Simulation summary

formula	symmetry	method	remark	formation energy [eV per atom]
Sb₄GaNAs₄	I4̄	rev-vdW-DF2	-	0.24
Bi₃CaSr	C2/c	GGA-PBEsol	-	-0.69
NbRhSi	F-43m	PET-OMAD-S (machine-learned potential)	-	-0.68
Rb₄SiCN₄	C2/m	r²SCAN	-	-0.37
IrGe₂	P6/mmm	r²SCAN	-	0.69
Ca₃PF₃	P2₁/m	r²SCAN	-	-3.06
SnHfTe₃S	P1̄	PET-OMat-S (machine-learned potential)	doubtful: it includes the strain energy of another functional's geometry	-0.57
Ce2O2Se	P-3m1	HSE	-	-3.52
RhMgRbCl₆	P312	r2SCAN+D3(BJ)	-	-1.66
AuIrMoV	Pmmm	PET-OMat-S (machine-learned potential)	-	-0.10
IrFe₅	C2/m	MACE-MPA-0 (machine-learned potential)	-	-0.03
InHI	Immm	RPA@r2SCAN	doubtful: it includes the strain energy of another functional's geometry	-0.40
PtZrSe₃Te	P3m1	HSE	doubtful: it includes the strain energy of another functional's geometry	-1.00
Sn₂PtPdS₈	P1̄	rVV10	doubtful: it relaxed to a cell whose proportions differ from the given one's by over 8%	-0.46
Ba₄N₂HCl	R3̄m	r²SCAN	-	-1.13
Ti₄CN₃	I4/mmm	r2SCAN+rVV10+SOC	-	-1.82
W₃Ta₂HfC₆	P4/mmm	PET-MAD-S 1.6 (machine-learned potential)	-	-0.31
ZnHgC₄N₄S₄	I4̄	GGA-PBEsol	-	0.14
HfZnN₂	I4̄2d	GGA-PBEsol	-	-1.00
Ca₃AsFBr₂	P4/mmm	GGA-PBEsol	-	-2.08
NbW3CN3	P-6m2	WC	doubtful: it includes the strain energy of another functional's geometry	-0.60
In₃Zr₃Mg₂	C222	HSE	-	-0.12
AlNiLa	C2/m	AM05	doubtful: it includes the strain energy of another functional's geometry	-0.50
SnKSe₂S	P1̄	HSE	doubtful: it relaxed to a cell whose proportions differ from the given one's by over 8%	-0.71
CdLi₂I₄	I4̄2m	BEEF-vdW	-	-1.17
Al₂Ni₃ZnTi₂	P4̄m2	HSE	-	-0.54
AlLiNa₂I₄	I4/mmm	PET-OMat-S (machine-learned potential)	-	-1.01
MoTi₂Hf	Immm	r²SCAN	-	-0.06
BiCd₂Ba₄AsSb₂	Pm	r2SCAN+rVV10+SOC	doubtful: it includes the strain energy of another functional's geometry	-1.00
GaNa₄Cl₅	C2/m	r²SCAN	-	-1.80
NaAgC2	P4/mmm	optB86b-vdW	-	0.40
W2TiMoSe8	Pmm2	HSE	doubtful: it includes the strain energy of another functional's geometry	-0.74